According to r²SCAN ΔSCF on r²SCAN+rVV10 geometries, a C atom (bonded to 3 H and N; one of 6 alike) of intact adsorbed Al(NMe2)3 on hydroxyl-terminated α-Al2O3(0001) at a bridging OH coverage of 15.3 nm⁻² (coverage 0.73 per nm²) (remark: its lab check passed, but had no case like this) has a BE(C 1s) relative to E_vac of the surface prior to adsorption (single-line experimental calibration) of 289.24 eV. At the DD-PBE0 on HSE06 geometries level, the Cl_{C}-Ga_{Si} associate in 4H-CSi in P63mc, hexagonal (4H polytype, charge +1, spin 1/2, on the hexagonal site of C and the hexagonal site of Si, about Cs symmetry, nucleus: Si with 4 C at 1.88 to 1.90 Å and 1 Si at 2.63 Å, 2.63 Å from the atom with the most spin, mean of 2 alike) (remark: the isotropic part lacks core polarization) shows a ²⁹Si a_iso of -28.4 MHz and an anisotropic ²⁹Si hyperfine constant b (A∥ = a + 2b) of -1.08 MHz. According to r²SCAN, GaSb (F-43m) with Si on 6.25% of the Sb sites (1.1×10²¹ cm⁻³) (periodic array of neutral dopants, at the undoped r2SCAN+rVV10 lattice, site symmetry -43m) (remark: not checked against measurements) has a mean nearest-neighbour distance of silicon of 2.425 angstrom, a shift of Si away from its nominal lattice site of 0.00 angstrom and an average first-shell distance around the replaced atom in the undoped lattice of 2.643 angstrom. According to r²SCAN+rVV10//rev-vdW-DF2, the reaction of adsorbed Ir(CH2CHCH2)3 with adsorbed O to give adsorbed Ir(CH2CHCH2)2(CH2CHCH) and adsorbed OH on Ir(111) pre-covered with 5.0 O atoms per nm² (1.61 nm² cell) (remark: the same calculation in rev-vdW-DF2 missed its lab check on clean surfaces' barriers; the barrier may be too high, as the path starts above the reactants' lowest state; the clean surface's cell may differ in width; it binds differently on the clean surface) has a change in transition-state energy from the clean surface, with both energies relative to the gas of 0.67 eV. According to B3LYP-D4/C-PCM, the first transition state in the aqueous cleavage of the Ge-H bond of GeH3-H by OH⁻ with N(CH3)4⁺ (3 further explicit waters, etchant at 1 mol/L, its parts already together, associative path; at this point: Ge-O forms) (remark: the vibrations don't confirm a saddle) has a distance between the central Ge and the leaving H of 1.643 angstrom, an abs(ν_imag) of 4 cm-1, an incipient Ge–O bond length of 2.270 angstrom and an angle between the incoming and leaving groups at the reaction center of 177 degrees. At the rev-vdW-DF2 level, the elementary step AlCl2F* → AlCl2* + F* on D0₂₃-type ZrAl3(110) with Al termination shows a breaking Al-F bond distance at the TS of 3.19 angstrom, an imaginary frequency of the transition state (magnitude, rigid slab) of 75 cm-1, a net atomic Bader charges summed over the adsorbate in the transition state of -1.57 e and a zero-point vibrational energy correction to the forward reaction barrier of -0.02 eV. At the ωB97M-V//r²SCAN+rVV10 level, the ligand transfer F* + SiHCl(CH3)2 → H* + SiFCl(CH3)2, which hands H to a top Si atom (originally bonded to 3 O and 1 F) on SiO2(101) (α-cristobalite) with 4.9 F nm⁻² (1.63 nm² cell) (remark: not checked against measurements) shows an energy of adsorption before the reaction step (negative if bound) of -0.41 eV, a reaction energy from the separated reactants to the separated products of -0.03 eV, an energy of reaction from the isolated reactants to the adsorbed products, without desorption of -0.47 eV and a product desorption energy of 0.44 eV. At the harmonic transition-state theory on r²SCAN+rVV10//rev-vdW-DF2 level, the reaction Ni(tmeda)Cl* + AlH(CH3)2Cl* → NiH(tmeda)Cl* + Al(CH3)2Cl* on Al-terminated Ni2Al3(10-11) (tmeda: tetramethylethylenediamine) (remark: the same calculation in rev-vdW-DF2 missed its lab check on barriers; the barrier may be far too high, as the path may not begin at the reactant's lowest pose) shows a log10 k_fwd (s⁻¹ per site, unit coverages) at 200 °C of 1.3, a log10 k_fwd (s⁻¹ per site, unit coverages) at 300 °C of 3.0, a log10 k_fwd (s⁻¹ per site, unit coverages) at 400 °C of 4.1 and a common logarithm of the rate constant of the back reaction in s⁻¹ per site, at 300 °C and unit coverages of 3.4. At the TASK on r²SCAN geometries level, diamond (Fd-3m) with Te on 1.56% of the C sites (2.8×10²¹ cm⁻³) (periodic array of neutral dopants, at the undoped r2SCAN lattice, site symmetry 3m, no spin-orbit coupling) (remark: not checked against measurements; another form is close in energy, and other methods may prefer it) shows a theoretical average energy of the Te p in-gap band measured from the valence-band maximum of 3.59 eV, a theoretical bottom of the Te p level in the gap, above the valence band edge of 3.08 eV, a theoretical top of the Te p impurity level in the band gap, relative to the valence band maximum of 3.82 eV, an occupied fraction of the Te p-like level inside the energy gap of 100 % and a Te share of the in-gap Te p level of 35 %. At the r²SCAN+rVV10 level, 1T-HfSe2 monolayer, free-standing, with adjacent upper-face and lower-face Se vacancies at minimum separation and one Ga atom (where it lands) (remark: the spin state depends on the k-mesh) shows a site-projected moment of Ga (Hirshfeld scheme) of 0.02 Bohr magnetons and a total spin magnetic moment of 3 Bohr magnetons. At the r²SCAN+rVV10//rev-vdW-DF2 level, the conversion of Mo(NH2)Br4* and H* to Mo(NH2)Br3* and HBr* on the mixed Mo–N termination of β-Mo2N(001) (remark: this method puts whole depositions too far uphill; may include the slab's own magnetism) shows a reaction energy with each species adsorbed separately of 1.34 eV. According to r²SCAN, an O atom (bonded to 3 In; to 3 In and 1 Zn without the defect; 2.93 Å from the defect) at an O vacancy with one H 3.7 Å away (charge +1; as H on metal; the missing O was bonded to 3 In and 2 Zn; the metals nearest to the vacant site are Zn at 2.2 Å, In at 2.2 Å, In at 2.3 Å, In at 2.5 Å and Zn at 2.5 Å) in amorphous In-Ga-Zn oxide (In:Ga:Zn = 2:1:3) (remark: not checked against measurements; a learned potential made the glass; without the cell's charged background, about 0.2 eV higher per unit of positive charge; with the core hole its sign may differ) has an initial-state O 1s core-level binding energy shift relative to the O average in the defect-free film of -0.57 eV and an O 1s binding energy shift in the initial-state approximation, relative to the same atom without the defect of -0.08 eV. At the ωB97M-V/SMD//B3LYP-D4 with no outer waters level, Zr(C5H7O2)2(H2O)4²⁺ (aq) (square antiprismatic, singlet, ligand bound by 4 carbonyl O; ligand, in any protonation state: acetylacetonate) shows an IAO charge on Zr of 1.77 e, a mean intrinsic atomic orbital charge per acetylacetonate ligand of -0.29 e, a mean IAO fragment charge per aquo ligand of 0.20 e and an IAO partial charge of the most positively charged hydrogen atom of 0.442 e. According to r²SCAN+rVV10, the reaction Al-O + NH3 → Al-NH2 + H-O of one molecule with one Al-O bond in amorphous-phase LaAlO3 (at one 1.78 Å bond picked for a low transition state and for a low product, with the attacked Al bonded to 4 O, and the leaving O to 3 Al and 1 La at angles of 91°, 92° and 175° to the bond) (remark: barely checked against measurements; a learned potential made the glass; other bonds change too; probably about 0.2 eV too low, to judge by coupled cluster on molecules; the search is unsure in glasses with a metal) has a barrier height ΔE‡ relative to the infinitely separated molecule and glass of -0.03 eV and a ΔE‡ relative to the molecule's lowest minimum beside the bond of 0.88 eV. According to r²SCAN, an O atom (bonded to 3 Ga; 3.66 Å from the defect) at interstitial H (charge -1; as H on metal; nearest metals Ga at 1.5 Å, Ga at 2.2 Å, Ga at 2.7 Å, Ga at 2.8 Å and Ga at 2.9 Å) in Ga2O3 with an amorphous structure (remark: not checked against measurements; a learned potential made the glass; usually not the lowest form at this charge; without the cell's charged background, about 0.2 eV higher per unit of positive charge; with the core hole its sign may differ) has an initial-state O 1s core-level binding energy shift relative to the O average in the defect-free film of -0.07 eV and an O 1s binding energy shift in the initial-state approximation, relative to the same atom without the defect of -0.20 eV. At the LAK on r²SCAN geometries level, an O atom (bonded to 1 In and 2 Ga at 1.84 to 2.30 Å) in amorphous In-Ga oxide (In:Ga = 1:2) (defect-free, quenched sample 6) (remark: such values missed their lab check; a learned potential made the glass) shows an oxygen-17 quadrupolar coupling C_Q of 4.25 MHz. According to r²SCAN ΔSCF on r²SCAN+rVV10 geometries, a C atom (in C2H5; bonded to 3 H and C) of reacted AlEt3 (split into C4H10Al (on Al and N) and C2H5 (on Al)) on pristine AlN(10-10) (coverage 1.08 per nm²) (remark: not checked against measurements; other products may be lower) has a ΔBE(C 1s) vs. C bonded to 3 H and C in AlEt3(g) of -0.69 eV, an initial-state part of the C 1s binding-energy shift relative to C bonded to 3 H and C in gas-phase AlEt3 of 0.92 eV and a final-state component of the C 1s core-level shift (CLS) vs. C bonded to 3 H and C in gas-phase triethylaluminum of -1.61 eV. According to rev-vdW-DF2, W(CO)6(g) + 6 CH3OH(g) → W(s) + 12 HCHO(g) (remark: this method missed its lab check, putting depositions too far uphill) has an E_elec(products) − E_elec(reactants) of 9.46 eV, a Gibbs free energy of reaction at 200 °C and 1 bar partial pressure of each gas of 5.14 eV, a Gibbs free energy of reaction at 300 °C and 1 bar partial pressure of each gas of 4.44 eV and a Gibbs free energy of reaction at 400 °C and 1 bar partial pressure of each gas of 3.74 eV. According to LAK on r²SCAN geometries, an O atom (bonded to 3 In at 2.02 to 2.11 Å) in amorphous phase of In-Ga-Zn-O with 10:1:1 cation stoichiometry (defect-free, quenched sample 5) (remark: such values missed their lab check; a learned potential made the glass) has an oxygen-17 quadrupolar coupling C_Q of 4.60 MHz. According to r²SCAN+rVV10, antipolar orthorhombic Pbca ZrO2 with a zinc cation fraction of 3.12% and a compensating oxygen-vacancy concentration of 1.56% of O sites (clamped to the polar phase's (001) plane at 0% biaxial strain, in its own lowest orientation, one quasi-random Zr31ZnO63 cell) has a V per cation of 33.53 Å³ and an average in-plane normal stress, (σ_1 + σ_2)/2, tension positive of -0.9 GPa. At the harmonic transition-state theory on r²SCAN+rVV10//rev-vdW-DF2 level, the reaction RhCl(CO)2* + AlH2* → Rh(CO)2* + AlH2Cl* on Rh(111) (remark: the same calculation in rev-vdW-DF2 missed its lab check on barriers; a bond is so stretched that an adsorbate may be little more than its pieces; a ligand is bound by another atom than usual; the barrier may be far too high, as the path may not begin at the reactant's lowest pose; only an estimate, as no saddle converged; the slab's lower magnetic state isn't used; further bonds break past the saddle) shows a common logarithm of the rate constant of the back reaction in s⁻¹ per site, at 300 °C and unit coverages of -1.0. According to ωB97M-V/SMD//B3LYP-D4 with no outer waters, the aqueous conversion of [Ta(C9H6NO)(OH)4] (distorted octahedral, singlet, ligand bound by 1 phenolic O and 1 ring N) to [Ta(C9H7NO)(OH)5] (octahedral, singlet, ligand bound by 1 phenolic O, protonated at ring N) (balanced by liquid water; ligand, in any protonation state: 8-hydroxyquinolinate) (remark: not checked against measurements) has a Gibbs energy change under standard-state conditions at 25 °C of 28.9 kJ/mol. According to HSE06 on r²SCAN geometries, an extra Ti atom in amorphous Al2O3 (charge 0, mean over cells' lowest sites) (remark: not checked against measurements; a learned potential made the glass; charge or spin leaves the guest in some cells) has a solution energy referenced to the isolated Ti atom of -2.42 eV. At the transition-state theory with Eckart tunneling on PW6B95-D3(BJ)//ωB97X-D3(BJ) level, the reaction MoO2F2 + (CH3)2NNH2 → MoO2(CH3N(CH3)NH)F + HF in the gas phase (remark: the same calculation in ωB97M-V missed its lab check on rates) shows a log10 of the high-pressure-limit rate constant (cm³ molecule⁻¹ s⁻¹) at 100 °C of -16.0, a log10 of the high-pressure-limit rate constant (cm³ molecule⁻¹ s⁻¹) at 200 °C of -15.9, a log10 of the high-pressure-limit rate constant (cm³ molecule⁻¹ s⁻¹) at 300 °C of -15.8 and a log10 of the high-pressure-limit rate constant (cm³ molecule⁻¹ s⁻¹) at 400 °C of -15.7.